DFT results

Calculations on GeSc2HfO6 (P-6m2) (on the lattice of CdSc2HfO6) with DFT (r2SCAN) yield an avg. NN distance rNN of 2.086 Å and a ⟨d⟩ from the Ge site to its 3 NNs of 2.023 Å.
With DFT-PBEsol, we obtain for ScLuSi2 (Amm2) a softest optical mode frequency at q = 0 (negative if unstable) of 153.5 cm⁻¹.